Simulation summary

At the DFT-PBEsol level, a neutral tantalum-on-iron antisite defect in TaFeAs in Pnma (24-atom cell, from the pure elements) shows a ΔE_f of 2.2 eV.
According to SG4, Y3RhIn2Al3 in P31m has a density of states N(E) averaged over approximately E_F ± 0.4 eV of 0.441 states/eV per atom.
According to DFT-r2SCAN, a (110)-oriented surface of VNbO₄ in C2/m (11.0 Å film) has a CBM depth below vacuum of 4.2 eV.
At the DFT (LDA) level, tungsten on the gallium site in GaSb (1 in 16) (remark: doubtful: a missing or small moment may come from starting with too little spin, or none) shows a M_tot per cell of 1.073 μB and a maximum site-projected spin moment of 0.560 μB.